First-principles data

Compound & Symmetry & Case & Method & Remark & Result \\
\hline
tetragonal (P42/nmc) ZrO$_{2}$ doped with La on 6.25% of the cation sites, with compensating vacancies on 1.56% and uncompensated vacancies on 1.56% of the O sites & - & stress-free, one quasi-random Zr30La2O62 cell & LDA & the same calculation in r2SCAN+rVV10 missed its lab check & energy relative to the polar orthorhombic Pca2_1 phase -21.0 meV per formula unit \\
CF$_{4}$/(2×2)-O/Ru(0001) with a quarter monolayer of hcp-site O & - & coverage 0.99 per nm², intact & rev-vdW-DF2 & not checked against measurements & binding energy to the surface (negative if bound) -0.19 eV \\
surface decomposition of SiCl2CH3* to SiClCH3* + Cl* on the Si termination of NiSi2(111) & - & - & rev-vdW-DF2 & not checked against measurements & reaction energy with each species adsorbed separately 0.16 eV \\
an intermediate of the gas-phase addition MoO2I2 + BH3 → MoH(O)(BH2O)I2 & - & singlet, with both the old and the new bonds & PW6B95-D3(BJ)//ωB97X-D3(BJ) & not checked against measurements & relative enthalpy at 298 K (vs. separated reactants) -95.7 kJ mol⁻¹ \\
free-standing (0001) film of 4 cation layers cut from layered hexagonal (P63/mmc) AlN & - & indexed on a 3.3 × 3.3 × 4.1 Å cell, bare & r2SCAN+rVV10 & not checked against measurements & mean QTAIM charge of the cations in cation plane 1 from the surface (top and bottom averaged) 2.41 e; mean QTAIM charge of the cations in cation plane 2 from the surface (top and bottom averaged) 2.45 e \\
Dy2O3 & Ia-3 & Ca on Dy's site, on the 8a site with 6 O neighbours at a mean 2.28 Å & HSE06 & - & minimum Ca–O interatomic distance in charge state -1 2.34 Å; Δr(Ca) from the lattice site, q = -1 0.00 Å \\
TaN(100) (cubic, clean, distorted) & - & surface Ta atom (bonded to 5 N, and to N of the adsorbate; 0.1 Å below the adsorbate-free surface's top heavy atom) beside intact adsorbed N2O, coverage 0.65 per nm² & RPBE ΔSCF on r2SCAN+rVV10 geometries & its lab check passed, but had no case like this; the thin slab distorts; the surface is metastable, as it has a lower form; the slab is probably too thin, so it may be 0.4 eV off; at best metastable, as a reacted form is lower & Ta 4f7/2 CLS relative to the substrate component 0.20 eV \\
reaction Ir(cod)(Cp)* → Ir(cyclo[CCH2CH2CHCHCH2CH2CH])(Cp)* + H* on Ir(211) & - & cod: 1,5-cyclooctadiene & harmonic transition-state theory on rev-vdW-DF2 & this method missed its lab check on barriers & log10 of the forward rate constant in s⁻¹ at 200 °C 9.8; log10 of the forward rate constant in s⁻¹ at 300 °C 10.3; log10 of the forward rate constant in s⁻¹ at 400 °C 10.6; lg(k$_{rev}$/s⁻¹) at 300 °C, site-normalised, unit coverages -18.1; reactive sticking coefficient at 300 °C (log10) 0.0 \\
Mo & Im-3m & ledge along [1-11] on the (110)-oriented surface, unreconstructed, one layer high & LDA on rescaled PBEsol geometries & the same calculation in r2SCAN+rVV10 missed its lab check & line energy of an isolated step (extrapolated from terraces 6.4 to 14.0 Å wide) 167.6 meV/Å \\
a free-standing (100) film of 8 cation layers cut from body-centred tetragonal (P42/mnm) GaN & - & indexed on a 5.5 × 5.5 × 3.2 Å cell, bare & r2SCAN+rVV10 & not checked against measurements & mean QTAIM charge of the cations in cation plane 1 from the surface (top and bottom averaged) 1.60 e; mean QTAIM charge of the cations in cation plane 2 from the surface (top and bottom averaged) 1.63 e; mean QTAIM charge of the cations in cation plane 3 from the surface (top and bottom averaged) 1.63 e; mean QTAIM charge of the cations in cation plane 4 from the surface (top and bottom averaged) 1.63 e \\
formation of 2 CH* from adsorbed C$_{2}$H$_{2}$ on the Si-terminated (011) facet of IrSi (axis lengths c > a > b) & - & - & harmonic transition-state theory on rev-vdW-DF2 & this method missed its lab check on barriers; a much lower path may exist & log10 of the forward rate constant in s⁻¹ at 200 °C -9.7; log10 of the forward rate constant in s⁻¹ at 300 °C -5.7; log10 of the forward rate constant in s⁻¹ at 400 °C -2.9; lg(k$_{rev}$/s⁻¹) at 300 °C, site-normalised, unit coverages 5.9; reactive sticking coefficient at 300 °C (log10) -4.0 \\
reaction N2* → 2 N* on Si-terminated hexagonal MoSi2(10-11) & - & - & optB88-vdW//rev-vdW-DF2 & the same calculation in rev-vdW-DF2 missed its lab check; the surface itself rearranges & E$_{TS}$ − E$_{IS}$, with the adsorbed reactant as initial state 0.64 eV \\
wurtzite AlN with Be on 4.17% of the cation sites and Hf on 4.17% of the cation sites & - & stress-free, one quasi-random Al44Be2Hf2N48 cell, uniform polarization reversal through the layered hexagonal structure & r2SCAN & not checked against measurements & ferroelectric switching barrier 211.2 meV per formula unit; ΔE(reversed − initial), same dopant site occupancy -0.3 meV per formula unit; spontaneous polarisation along c, taken as half the switched charge 132.3 μC cm⁻² \\
dangling bond of Si3≡Si• type near the Si(001)/Si$_{2}$N$_{2}$O interface & - & 1.0 Å into the Si from interface 2, total charge 0, reaction: Si-H → bare Si + H on a nearby anion & HSE06 + transition-state theory with a kT/h prefactor & one path at one site in one model; this method missed its lab check & log10 k$_{f}$ (k$_{f}$ in s⁻¹, ZPE-corrected) at 125 °C -20.6; log10 k$_{f}$ (k$_{f}$ in s⁻¹, ZPE-corrected) at 400 °C -6.7; zero-point-corrected log10 of the reverse reaction rate in s⁻¹ at 125 °C -2.7; zero-point-corrected log10 of the reverse reaction rate in s⁻¹ at 400 °C 3.9 \\
In-doped tetragonal (P42/nmc) HfO$_{2}$ with In on 12.5% of cation sites and compensating vacancies on 3.12% of O sites & - & stress-free, one quasi-random Hf28In4O62 cell & r2SCAN & the same calculation in r2SCAN+rVV10 missed its lab check; the tetragonal cell is distorted, and is tetragonal only on average; the cell is held, and may deform if free & average low-frequency dielectric constant at constant strain 31.4; lowest principal static dielectric constant at constant strain 22.5; intermediate principal component of the static permittivity tensor (clamped) 29.6; maximum principal static dielectric constant, strain-clamped 42.1 \\
the 180° domain wall on (10-10) in wurtzite CdSe & - & the zigzag inversion boundary IDB* & LDA on r2SCAN+rVV10 geometries & not checked against measurements & domain wall energy 110.7 mJ/m²; domain-wall sideways-motion barrier per unit area (entire wall advancing one step) 200.3 mJ/m² \\
Rh(111) clean surface & - & reaction HfCl4 → HfCl3* + Cl* (dissociative adsorption), 0.99 nm² cell & RPBE//r2SCAN+rVV10 & r2SCAN+rVV10 missed its lab check on barriers; its electronic state is in doubt; r2SCAN+rVV10's magnetism here may be an artefact & activation energy from the adsorbed state 0.25 eV; ΔE‡ measured from the infinitely separated reactants -0.05 eV; reverse activation barrier E$_{a}$(rev) 0.01 eV \\
gaseous SiH(NMe2)⁻ & - & doublet, anion of: (dimethylamido)hydridosilicon & ωB97X-D3(BJ) & more diffuse functions might bind the anion more; the ion is at best metastable & ZPE 2.397 eV \\
slab of Ge(100)-(2×1) with one OH and one H bonded to every dimer, OH lining one side of the row and H the other & - & etch step (*Ge)2(*GeH)Ge(OH) + HCl(g) → (*Ge)2(*GeH)GeCl + H2O(g) (HCl replacing OH), at the Ge that starts bonded to O at 1.80, Ge at 2.44, Ge at 2.45 and Ge at 2.52 Å, whose 1.80 Å bond breaks, 1.28 nm² cell & transition-state theory on rev-vdW-DF2//r2SCAN+rVV10 & r2SCAN+rVV10 missed its lab check on barriers; a higher saddle may lie on the way; the saddle covers only a later part of the step & log₁₀[k(25 °C)/s⁻¹] for crossing the barrier from the path's starting point 11.3; log₁₀[k(250 °C)/s⁻¹] for crossing the barrier from the path's starting point 12.0 \\
4H-SiC(000-1) with all other sites capped by H & - & reaction SiH3* → SiH2* + H* (decomposition of an adsorbed fragment; the group's H moves to a surface C atom that is two bonds from its site) at two neighbouring top atoms (C-SiH3 and bare C), 0.98 nm² cell & r2SCAN+rVV10 & not checked against measurements & reaction energy (negative = exothermic) -0.47 eV \\
α-cristobalite SiO$_{2}$(101) surface with 4.9 single silanol groups per nm² & - & surface O atom (bonded to H and Si, and to Hf of the adsorbate; level with the adsorbate-free surface's top heavy atom) beside the adsorbed product of the step O-HfCl3* + MeNH2 → O-HfCl2(NHMe)* + HCl (earlier: HfCl4 binds at O-H and loses Cl as HCl), coverage 0.61 per nm² & r2SCAN on r2SCAN+rVV10 geometries & the product may have lower forms & ground-state QTAIM charge of O -1.45 e; net Bader charge of the core-ionized oxygen atom, core-hole charge included -1.04 e \\
amorphous SiBCN containing 8 atomic percent hydrogen (modeled as Si$_{28}$B$_{24}$N$_{54}$C$_{8}$H$_{10}$) & - & one triplet O2 molecule, at one cell's bottleneck, in a ring of 7 Si, 4 B and 11 N atoms, centred 1.86 Å from the nearest atom of the undisturbed glass, closest contact O to H 2.14 Å & r2SCAN on r2SCAN+rVV10 geometries & not checked against measurements; the glass is a bond-switching model; the search can miss sites where the gas takes an electron or reacts; for the intact gas, which may also react with the glass; counted from a lower form of the glass & percolation barrier for diffusion through the glass, measured from the deepest site 1.08 eV \\
hydroxylated monoclinic HfO2(-111), with 2.3 terminal OH and 2.3 bridging OH per nm² & - & Hf atom (in C4H12HfN2; bonded to 2 N, and to 4 O of the surface) of the adsorbed product of the step O-H* + O-Hf(NMe2)3* → (O)2Hf(NMe2)2* + HNMe2 (earlier: Hf(NMe2)4 binds at O-H and loses NMe2 as HNMe2), coverage 0.76 per nm² & r2SCAN ΔSCF on r2SCAN+rVV10 geometries & its lab check passed, but had no case like this; the product may have lower forms; less sure for a transition metal in a compound & Hf 4f7/2 CLS relative to the substrate component -0.99 eV; Hf 4f7/2 initial-state shift vs. the substrate line -1.09 eV; ΔBE_final(Hf 4f7/2) vs. substrate peak 0.10 eV \\
the gas-phase ion-pair formation e⁻ + CuCl(PF3) → Cu(PF3)⁺ + Cl⁻ + e⁻ & - & - & B2GP-PLYP-D3(BJ)//ωB97X-D3(BJ) & not checked against measurements & thermodynamic threshold energy at 0 K 7.96 eV \\
LaF3(0001) & - & reaction La* + 3 F* + CH4(g) → La vacancy + LaF2(CH3)(g) + HF(g) at a top La atom (originally bonded to 9 F), 1.33 nm² cell & ωB97M-V//r2SCAN+rVV10 & r2SCAN+rVV10 missed its lab check on which materials etch & ΔE$_{overall}$ per atom removed 9.34 eV \\
diamond cubic Si & Fd-3m & interstitial Os, net spin 1 μB at charge +1 and 2 μB at charge 0 & r2SCAN & such barriers missed their lab check, and real ones can be far lower & Marcus barrier height for hole trapping at the defect with charge 0 0.19 eV \\
CoSi$_{2}$ & Fm-3m & Al$_\text{i}$ & r2SCAN & not checked against measurements & formation energy relative to the most stable Al site in the extreme Co-rich limit, where a native defect has zero formation energy 1.05 eV; formation energy relative to the most stable Al site in the extreme Si-rich limit, where a native defect has zero formation energy 0.58 eV; ΔE$_{f}$ relative to the most stable Al site (midpoint chemical potentials) 0.81 eV \\
wurtzite GaN containing 8.33 at.% scandium relative to total cations & - & (0001) film at +1% biaxial strain, one quasi-random Ga44Sc4N48 cell, lowest unconstrained path found for polarization reversal in 48 formula units & r2SCAN & not checked against measurements & ferroelectric switching barrier 101.7 meV per formula unit \\
the gas-phase dissociative electron attachment e⁻ + RuCpH → RuCp + H⁻ & - & - & PBE0-D3(BJ)//ωB97X-D3(BJ) & not checked against measurements & thermodynamic threshold energy at 0 K 2.49 eV \\
CH$_{2}$C(O)O* fragmentation step giving CH$_{2}$* + CO$_{2}$* on an Ni(111) slab & - & - & optB88-vdW//rev-vdW-DF2 & the same calculation in rev-vdW-DF2 missed its lab check & E$_{TS}$ − E$_{IS}$, with the adsorbed reactant as initial state 0.72 eV \\
gaseous AlMe2(OEt)⁻ & - & doublet, anion of: ethoxodimethylaluminium & ωB97X-D3(BJ) & the ion is at best metastable & Al–C interatomic distance (central atom to ligand) 2.009 Å; Al–O distance 1.777 Å; angle between two Al–C bonds 113 deg; smallest C–Al–O valence angle 107 deg; ∠(C–Al–O)_max 110 deg \\
wurtzite InN & P63mc & Ce on In's site, with the pure elements as reservoirs & HSE06 & an unsure finite-size correction; a hybrid suits this metal reservoir poorly; not checked against measurements & midgap formation energy -4.48 eV; stable charge state q at midgap E$_{F}$ 1 e; ΔE$_{f}$(q = +1) with the Fermi energy at the VBM -4.82 eV \\